DFT results

## (110) chalcopyrite BeSnAs₂ surface
band alignment in G0W0 (on r2SCAN's bands) results
quasiparticle ionisation energy (IE) from G_0W_0: 5.75 eV
electron affinity χ at the G_0W_0 level: 4.33 eV
Ev(InP) − Ev (G0W0, lowest-energy facet): -0.24 eV
limiting energy barrier from InP calculated with one-shot GW: -0.24 eV
G0W0 conduction band offset relative to InP for the most stable surface: 0.21 eV

## (111̄) HZO surface (P2₁/c, monoclinic)
band alignment in G0W0 (on r2SCAN's bands) results
quasiparticle ionisation energy (IE) from G_0W_0: 8.82 eV
electron affinity χ at the G_0W_0 level: 2.90 eV

## (101) orthorhombic indium monosulfide surface (Pnnm, orthorhombic)
band alignment in G0W0 (on r2SCAN's bands) results
quasiparticle ionisation energy (IE) from G_0W_0: 5.90 eV
electron affinity χ at the G_0W_0 level: 4.23 eV
G0W0 driving force for photocatalytic hydrogen evolution at pH 7: -0.20 eV
hole driving force for water oxidation (G0W0, pH 7): 0.65 eV
G₀W₀ minimum band-edge margin for overall water splitting at neutral pH on the lowest-energy surface: -0.20 eV

## (110) Pb₆SiO₈ surface (F4̄3m, cubic)
band alignment in G0W0 (on r2SCAN's bands) results
remark: the crystal distorts in a learned potential
quasiparticle ionisation energy (IE) from G_0W_0: 6.17 eV
electron affinity χ at the G_0W_0 level: 2.56 eV
G₀W₀ VBO for holes coming from rutile TiO₂: -2.01 eV
minimum band offset relative to rutile TiO₂ (G0W0): -2.01 eV
G₀W₀ CBM of the lowest-energy facet referenced to the CBM of rutile TiO₂: 2.22 eV

## (010) ZrGeTe₄ surface (Cmc2₁, orthorhombic)
band alignment in G0W0 (on r2SCAN's bands) results
quasiparticle ionisation energy (IE) from G_0W_0: 5.21 eV
electron affinity χ at the G_0W_0 level: 4.55 eV
Ev(InP) − Ev (G0W0, lowest-energy facet): -0.77 eV
limiting energy barrier from InP calculated with one-shot GW: -0.77 eV
G0W0 conduction band offset relative to InP for the most stable surface: -0.01 eV

## (001) ScSbS₃ surface (P2₁/m, monoclinic)
band alignment in G0W0 (on r2SCAN's bands) results
quasiparticle ionisation energy (IE) from G_0W_0: 6.33 eV
electron affinity χ of the lowest-energy surface from G_0W_0: 4.63 eV

## (0001) Bi₂GeTe₄ surface (R3̄m, rhombohedral)
band alignment in G0W0 (on r2SCAN's bands) results
quasiparticle ionisation energy (IE) from G_0W_0: 5.33 eV
electron affinity χ of the lowest-energy surface from G_0W_0: 4.56 eV

## Sr3Al2O6 (P21/c), (010) surface
band alignment in G0W0 (on r2SCAN's bands) results
quasiparticle ionisation energy (IE) from G_0W_0: 6.04 eV
electron affinity χ at the G_0W_0 level: 0.37 eV

## NaGaO2 (Pna21), (100) surface, atoms: as cut
band alignment in G0W0 (on r2SCAN's bands) results
quasiparticle ionisation energy (IE) from G_0W_0: 8.28 eV
electron affinity χ at the G_0W_0 level: 2.45 eV

## BiScO4 (P2/c), (101) surface
band alignment in G0W0 (on r2SCAN's bands) results
remark: about 1.3 eV less on a face of like energy
quasiparticle ionisation energy (IE) from G_0W_0: 8.03 eV
electron affinity χ of the lowest-energy surface from G_0W_0: 5.28 eV

## Nd2Pt2O7 (Fd-3m), (110) surface
band alignment in G0W0 (on r2SCAN's bands) results
remark: a learned potential puts a cut that couldn't be used 0.15 J/m² lower; 4f levels left out
quasiparticle ionisation energy (IE) from G_0W_0: 5.87 eV
electron affinity χ of the lowest-energy surface from G_0W_0: 3.22 eV

## (010) InGa₂As₃ surface (Cc, monoclinic)
band alignment in G0W0 (on r2SCAN's bands) results
quasiparticle ionisation energy (IE) from G_0W_0: 5.66 eV
electron affinity χ of the lowest-energy surface from G_0W_0: 4.64 eV

## (0001) KTlCO₃ surface (P3̄m1, trigonal)
band alignment in G0W0 (on r2SCAN's bands) results
quasiparticle ionisation energy (IE) from G_0W_0: 6.48 eV
electron affinity χ of the lowest-energy surface from G_0W_0: 2.34 eV

## (310) Bi₂TiO₅ surface (Cmc2₁, orthorhombic)
band alignment in G0W0 (on r2SCAN's bands) results
quasiparticle ionisation energy (IE) from G_0W_0: 7.95 eV
electron affinity χ of the lowest-energy surface from G_0W_0: 3.68 eV

## (010) aluminum tantalate surface (P2/c, monoclinic)
band alignment in G0W0 (on r2SCAN's bands) results
quasiparticle ionisation energy (IE) from G_0W_0: 8.84 eV
electron affinity χ of the lowest-energy surface from G_0W_0: 2.84 eV

## Li2Tl2GeTe4 (Ibam), (010) surface, atoms: as cut
band alignment in G0W0 (on r2SCAN's bands) results
quasiparticle ionisation energy (IE) from G_0W_0: 4.48 eV
electron affinity χ at the G_0W_0 level: 3.26 eV

## (001) PbSnTe₂ surface (P4/mmm, tetragonal)
band alignment in G0W0 (on r2SCAN's bands) results
quasiparticle ionisation energy (IE) from G_0W_0: 4.37 eV
electron affinity χ of the lowest-energy surface from G_0W_0: 4.07 eV

## (010) BeGeN₂ surface (Pna2₁, orthorhombic), atoms: as cut
band alignment in G0W0 (on r2SCAN's bands) results
quasiparticle ionisation energy (IE) from G_0W_0: 7.18 eV
electron affinity χ at the G_0W_0 level: 1.62 eV

## (100) RaSr₃Ti₄O₁₂ surface (I4mm, tetragonal)
band alignment in G0W0 (on r2SCAN's bands) results
remark: from the mean of two faces 3.1 eV apart
quasiparticle ionisation energy (IE) from G_0W_0: 5.87 eV
electron affinity χ of the lowest-energy surface from G_0W_0: 2.26 eV

## Ba2SbH (R-3m), (10-14) surface, against: InP
band alignment in G0W0 (on r2SCAN's bands) results
remark: a learned potential puts a cut that couldn't be used 0.06 J/m² lower; the crystal distorts in a learned potential
quasiparticle ionisation energy (IE) from G_0W_0: 4.15 eV
electron affinity χ at the G_0W_0 level: 1.99 eV
G0W0 conduction band offset relative to InP for the most stable surface: 2.54 eV
Ev(InP) − Ev (G0W0, lowest-energy facet): -1.83 eV
limiting energy barrier from InP calculated with one-shot GW: -1.83 eV

## KDyS2 (R-3m), (10-14) surface
band alignment in G0W0 (on r2SCAN's bands) results
remark: 4f levels left out
quasiparticle ionisation energy (IE) from G_0W_0: 6.16 eV
electron affinity χ of the lowest-energy surface from G_0W_0: 2.12 eV

## (100) BaPbTi₂O₆ surface (Amm2, orthorhombic)
G0W0 from r2SCAN, with the vacuum from r2SCAN results
remark: from the mean of two faces 2.4 eV apart
quasiparticle ionisation energy (IE) from G_0W_0: 5.71 eV
electron affinity χ at the G_0W_0 level: 2.07 eV

## MgZn3Se4 (I-42m), (110) surface
band alignment in G0W0 (on r2SCAN's bands) results
quasiparticle ionisation energy (IE) from G_0W_0: 7.14 eV
electron affinity χ at the G_0W_0 level: 3.95 eV

## (100) orthorhombic perovskite sodium antimonate surface
band alignment in G0W0 (on r2SCAN's bands) results
remark: about 1.5 eV less on a face of like energy
quasiparticle ionisation energy (IE) from G_0W_0: 8.47 eV
electron affinity χ at the G_0W_0 level: 4.71 eV
G₀W₀ VBO for holes coming from rutile TiO₂: 0.30 eV

## (001) Bi₃InTa₄O₁₆ surface (P2, monoclinic), against: CdTe
band alignment in G0W0 (on r2SCAN's bands) results
quasiparticle ionisation energy (IE) from G_0W_0: 8.24 eV
electron affinity χ at the G_0W_0 level: 3.80 eV
G0W0 conduction band offset relative to CdTe: 0.69 eV
Ev(CdTe) − Ev at the G0W0 level: 1.95 eV
limiting energy barrier from CdTe calculated with one-shot GW: 0.69 eV

## (011) Ge₂SiS₆ surface (Ibam, orthorhombic)
band alignment in G0W0 (on r2SCAN's bands) results
quasiparticle ionisation energy (IE) from G_0W_0: 7.52 eV
electron affinity χ at the G_0W_0 level: 4.24 eV
G₀W₀ VBO for holes coming from rutile TiO₂: -0.66 eV
minimum band offset relative to rutile TiO₂ (G0W0): -0.66 eV
G₀W₀ CBM of the lowest-energy facet referenced to the CBM of rutile TiO₂: 0.55 eV

## (010) HfSiTe₄ surface (Cmc2₁, orthorhombic)
band alignment in G0W0 (on r2SCAN's bands) results
quasiparticle ionisation energy (IE) from G_0W_0: 5.18 eV
electron affinity χ at the G_0W_0 level: 4.34 eV
Ev(InP) − Ev (G0W0, lowest-energy facet): -0.81 eV
limiting energy barrier from InP calculated with one-shot GW: -0.81 eV
G0W0 conduction band offset relative to InP for the most stable surface: 0.20 eV

## (101) Zn₂GeSe₄ surface (I4̄2m, tetragonal)
band alignment in G0W0 (on r2SCAN's bands) results
quasiparticle ionisation energy (IE) from G_0W_0: 7.00 eV
electron affinity χ of the lowest-energy surface from G_0W_0: 4.12 eV

## (0001) InGeTe₃ surface (R3̄, rhombohedral)
band alignment in G0W0 (on r2SCAN's bands) results
quasiparticle ionisation energy (IE) from G_0W_0: 6.10 eV
electron affinity χ of the lowest-energy surface from G_0W_0: 4.87 eV

## (010) ZnBeSi₂N₄ surface (Pc, monoclinic)
band alignment in G0W0 (on r2SCAN's bands) results
quasiparticle ionisation energy (IE) from G_0W_0: 7.98 eV
electron affinity χ of the lowest-energy surface from G_0W_0: 1.38 eV

## SrCaSn (Pnma), (010) surface, atoms: as cut, against: InP
band alignment in G0W0 (on r2SCAN's bands) results
quasiparticle ionisation energy (IE) from G_0W_0: 3.98 eV
electron affinity χ at the G_0W_0 level: 3.22 eV
G0W0 conduction band offset relative to InP: 1.32 eV
Ev(InP) − Ev at the G0W0 level: -2.01 eV
limiting energy barrier from InP calculated with one-shot GW: -2.01 eV

## (110) cadmium diarsenide surface (I4₁22, tetragonal)
band alignment in G0W0 (on r2SCAN's bands) results
remark: about 0.9 eV more on a face of like energy
quasiparticle ionisation energy (IE) from G_0W_0: 5.04 eV
electron affinity χ of the lowest-energy surface from G_0W_0: 4.10 eV